Simulation summary

Task: estimate the PBEsol+U result for the Ga_Sn defect in Cr1 Cu1 S4 Sn1 in Imma, #74 (1 in 4) (remark: doubtful).
Answer: total spin moment per cell 0.001 μB and highest spin moment of any atom 3.098 μB

Q: What does PBEsol+U give for a neutral Ti-on-Sr antisite (20-fold site) in NaSr2LaTi4O12 in P-42m (40-atom cell)?
A: The total spin moment per cell is 2 μB and the highest spin moment of any atom is 0.663 μB.

Q: What does GGA-PBE give for the neutral V_Sb defect in As1 B1 Ga1 Sb1 in R3m, #160 (28-atom cell)?
A: The total spin moment per cell is 0.999 μB and the highest spin moment of any atom is 0.107 μB.

Q: What does GGA-PBEsol give for the P_S defect in sodium chromium disulfide in R-3m, #166 (under -3% of biaxial strain in the (0001) plane, 1 in 14)?
A: The total spin moment per cell is 20 μB and the highest spin moment of any atom is 2.601 μB.

Task: estimate the r²SCAN result for the neutral V_N defect (site 1 of 2) in Li16 N8 Nb2 O1 in R-3, #148 (27-atom cell).
Answer: total spin moment per cell 1 μB and highest spin moment of any atom 0.329 μB

Task: estimate the DFT-LDA result for the H_O defect (site 3 of 6) in ordered Ta1.5Nb0.5O5 in Amm2, #38 (1 in 20) (remark: doubtful).
Answer: total spin moment per cell 0.001 μB and highest spin moment of any atom 0.001 μB

Task: estimate the AM05 result for F substituting for O in calcite CaCO3 in R-3c (1 in 24).
Answer: total spin moment per cell 1 μB and highest spin moment of any atom 0.555 μB

Task: estimate the GGA-PBEsol result for Mn substituting for Cd in CdHgS2 in Cm (under +0.8% of biaxial strain in the (10-10) plane, 25% Mn).
Answer: total spin moment per cell 4.992 μB and highest spin moment of any atom 4.178 μB

Q: What does revTPSS give for the neutral V_Mn defect in ilmenite-type manganese titanate (40-atom cell)?
A: The total spin moment per cell is 3.007 μB and the highest spin moment of any atom is 4.317 μB.

Q: What does GGA-PBEsol give for the neutral Li_i defect in zinc manganite in I41/amd, #141 (28-atom cell) (remark: not the ground state; doubtful: the moment doesn't fit the electron count, so bands are partly filled on this k-mesh)?
A: The total spin moment per cell is 31.66 μB and the highest spin moment of any atom is 3.221 μB.

Q: What does BLYP give for the Ga_Mn defect in Ba2 Mn1 O3 in C2/c, #15 (1 in 4) (remark: not the ground state)?
A: The total spin moment per cell is 14 μB and the highest spin moment of any atom is 4.165 μB.

Task: estimate the GGA-PBE result for the neutral V_B defect in B2 K3 Nb3 O12 in P-62m, #189 (40-atom cell) (remark: doubtful: the moment doesn't fit the electron count, so bands are partly filled on this k-mesh).
Answer: total spin moment per cell 1.222 μB and highest spin moment of any atom 0.072 μB